DD-r2SCAN run on monoclinic HfO2 (P21/c), S on O's site next to interstitial H, on the O site with 3 Hf neighbours at a mean 2.08 Å, net spin 1 μB at charge 0 and 0 μB at charge -1 (remark: one charge is never the lowest (negative U); from an extrapolated curve; such barriers missed their lab check, and real ones can be far lower) finished: classical capture barrier from the configuration-coordinate curves (electron capture at charge 0) = 0.29 eV
DFT-HSE06 run on HfZrO4 (Pc), interstitial N, net spin 1 μB at charge -2 and 0 μB at charge -3 (remark: one charge is never the lowest (negative U); the same atoms are lower as another defect; such barriers missed their lab check, and real ones can be far lower) finished: classical capture barrier from the configuration-coordinate curves (electron capture at charge -2) = 0.22 eV, Marcus capture barrier (electron capture at charge -2) = 0.26 eV
DD-r2SCAN run on rutile titanium(IV) oxide, Mo_Ti, total magnetization (μB): 1 for q = +1, 2 for q = 0 (remark: depends on the cell's size; from an extrapolated curve; such barriers missed their lab check, and real ones can be far lower) finished: classical capture barrier from the configuration-coordinate curves (electron capture at charge +1) = 0.01 eV
DFT-r2SCAN run on c-elemental silicon, B_Si-Siᵢ associate, total magnetization (μB): 1 for q = 0, 0 for q = -1 (remark: one charge is never the lowest (negative U); such barriers missed their lab check, and real ones can be far lower) finished: classical capture barrier from the configuration-coordinate curves (electron capture at charge 0) = 0.00 eV, Marcus capture barrier (electron capture at charge 0) = 0.00 eV, Marcus capture barrier (hole capture at charge -1) = 0.19 eV
DD-r2SCAN run on 3C-carborundum (F4̄3m), B_C, total magnetization (μB): 2 for q = +1, 1 for q = 0 (remark: from an extrapolated curve; such barriers missed their lab check, and real ones can be far lower) finished: classical capture barrier from the configuration-coordinate curves (electron capture at charge +1) = 2.38 eV